First-principles data

Formula	System	Theory	Remark	Result
H/Ru(0001) (θ = 1 ML, fcc hollows)	inhibitor layer of butanethiol (bound by BuSH → C4H9S* + ½ H2), slab cell with a surface area of 1.57 nm²	RPBE//r²SCAN+rVV10	r2SCAN+rVV10 missed its lab check on layers' densities and losses; this layer may not form	reaction energy per added molecule (from 0 to 0.6 per nm²) 0.62 eV
clean TiN(100) surface	inhibitor layer of phenylphosphonic acid (bound by PhPO3H2 → PC6H6O3* + ½ H2), slab cell with a surface area of 1.78 nm²	r²SCAN+rVV10	this method missed its lab check on layers' densities and losses; its electronic state is in doubt	reaction energy per added molecule (from 0 to 0.6 per nm²) -3.61 eV
Si0.5Ge0.5(100) with Si–Ge dimers each carrying OH on the Si and H on the Ge, the OH alternating sides along the row	inhibitor layer of aniline (bound by aniline → C6H6N* + H*, opening a bond of the surface), slab cell with a surface area of 1.22 nm²	r²SCAN+rVV10	this method missed its lab check on layers' densities and losses; this layer may not form	reaction energy per added molecule (from 0 to 0.8 per nm²) -0.92 eV
a-Al2O3 (7.2 OH/nm²)	inhibitor layer of (3-aminopropyl)triethoxysilane (bound by APTES + H* → SiC7H18NO2* + C2H6O), slab cell with a surface area of 1.11 nm²	HSE06-D3(BJ)//r²SCAN+rVV10	r2SCAN+rVV10 missed its lab check on layers' densities and losses; one more molecule would fit; one patch of a glass that a learned potential made; the slab has a lower form	reaction energy per added molecule (from 0 to 0.9 per nm²) -2.26 eV
monoclinic HfO2(-111) hydroxylated to 2.3 OH/nm² at terminal sites and 2.3 OH/nm² at bridging sites	inhibitor layer of butanethiol (bound by BuSH + OH* → C4H9S* + H2O), slab cell with a surface area of 1.31 nm²	ωB97M-V//r²SCAN+rVV10	r2SCAN+rVV10 missed its lab check on layers' densities and losses	reaction energy per added molecule (from 0 to 0.8 per nm²) -0.41 eV
bare cubic TaN(100), distorted	inhibitor layer of ethanol (bound by EtOH → C2H5O* + ½ H2), 1.54 nm² cell	rev-vdW-DF2//r²SCAN+rVV10	r2SCAN+rVV10 missed its lab check on layers' densities and losses; its electronic state is in doubt	reaction energy per added molecule (from 0 to 0.6 per nm²) -1.78 eV
W-terminated WC(0001), bare	inhibitor layer of (dimethylamino)trimethylsilane (bound by SiMe3(NMe2) → SiC4H12N* + CH3*), slab cell with a surface area of 0.88 nm²	optB88-vdW//r²SCAN+rVV10	r2SCAN+rVV10 missed its lab check on layers' densities and losses; another form of the layer is likelier; sensitive to the site; this form may be reached only by further steps	reaction energy per added molecule (from 0 to 1.1 per nm²) -2.98 eV
bare NiAl(110)	inhibitor layer of butanethiol (bound by BuSH → C4H9S* + ½ H2), 0.92 nm² cell	rev-vdW-DF2//r²SCAN+rVV10	r2SCAN+rVV10 missed its lab check on layers' densities and losses	reaction energy per added molecule (from 0 to 1.1 per nm²) -1.30 eV
bare W(110)	inhibitor layer of (dimethylamino)dimethyl(3,3,3-trifluoropropyl)silane (bound by SiMe2(C2H4CF3)(NMe2) → SiC6H13NF3* + CH3*), 1.48 nm² cell	RPBE//r²SCAN+rVV10	r2SCAN+rVV10 missed its lab check on layers' densities and losses; this form may be reached only by further steps	reaction energy per added molecule (from 0 to 0.7 per nm²) -0.45 eV
wurtzite-type CoO(0001) surface with a bridging OH coverage of 5.7 nm⁻² (model of the native oxide of Co)	inhibitor layer of trimethoxy(propyl)silane (bound by Si(nPr)(OMe)3 + H* → SiC5H13O2* + CH4O), slab cell with a surface area of 1.40 nm²	r²SCAN+rVV10	this method missed its lab check on layers' densities and losses	reaction energy per added molecule (from 0 to 0.7 per nm²) -0.99 eV
bare Mo(110) surface	inhibitor layer of iodoethane (bound by EtI → C2H5* + I*), slab cell with a surface area of 1.54 nm²	rev-vdW-DF2//r²SCAN+rVV10	r2SCAN+rVV10 missed its lab check on layers' densities and losses	reaction energy per added molecule (from 0 to 0.7 per nm²) -3.59 eV
bare Ta(110) surface	inhibitor layer of butanethiol (bound by BuSH → C4H9S* + ½ H2), slab cell with a surface area of 1.23 nm²	rev-vdW-DF2//r²SCAN+rVV10	r2SCAN+rVV10 missed its lab check on layers' densities and losses	reaction energy per added molecule (from 0 to 0.8 per nm²) -3.24 eV